First-principles data

- two-layer pseudowollastonite (CaSiO3) in No. 15, Se_Si defect (site 1 of 2), 1 out of 6: HSE06 hybrid DFT computed largest spacing between adjacent energy levels near the Fermi level 3.994 eV, computed E_LUMO − E_HOMO 3.994 eV
- YScIn2N4 in No. 99, (110) face, 9.4-Å-thick slab: r2SCAN meta-GGA surface energy per unit area 1.0 J/m^2